rev-vdW-DF2 gives AuPbBi (No. 216) a mean atomic volume of 29.7 A^3/atom. PBEsol gives ordered Zr0.5Ti0.5SiO4 (No. 71) a θD from elastic constants of 842.8 K. HSE06 predicts that 4H-SiC (No. 186) has a theoretical direct gap Eg,dir of 4.404 eV. Experiment gives SiC (3C, F-43m) a smallest direct gap of 6.0 eV (298 K). r2SCAN gives BaZn4La (F-43m) a crystal density of 6.560 g/cm3, an average nearest-neighbour interatomic distance of 3.012 Å, a length of lattice vector a of 8.166 Å and a mean Zn-site bond distance (CN = 6) of 2.887 Å. MACE-MPA-0 (machine-learned potential) gives Ta2MoCB2 (No. 6) a G_VRH of 102.6 GPa, a Young's modulus (Voigt–Reuss–Hill average) of 268.6 GPa, a νH of 0.310, a longitudinal sound velocity vl (polycrystalline) of 5.596 km s⁻¹, a transverse elastic wave velocity in the polycrystal of 2.939 km s⁻¹ and a θD from elastic constants of 434.1 K. HSE06 predicts that NiAs-type MgSe (No. 194) has a theoretical direct gap Eg,dir of 3.431 eV. In experiments on MgSe (zincblende, F-43m), the band gap is 4.0 eV. HSEsol gives Fr2MnI2Cl4 (No. 139) (remark: doubtful: the cells may differ in a second way, such as a distortion that only some of them made, so their differences needn't come from the stated change) a mean atomic volume of 33.4 A^3/atom. LDA gives LiH (No. 225) a theoretical band-gap energy of 2.53 eV.